Calculated properties

| formula | space group | method | remark | calculated band gap on the k-point mesh, which may exceed the true gap (0 if below 0.1 eV) [eV] |
|---|---|---|---|---|
| NaLiFeF4 | Imma, no. 74 | PBE+U | - | 3.30 |
| Cr5B4C2 | Cmmm, no. 65 | DFT-PBE | - | 0.00 |
| PrRhNiGe9 | C2/c, no. 15 | DFT-PBE | 4f levels left out | 0.00 |
| Sr4Co6SeO16 | Fmm2 | PBE+U | - | 1.21 |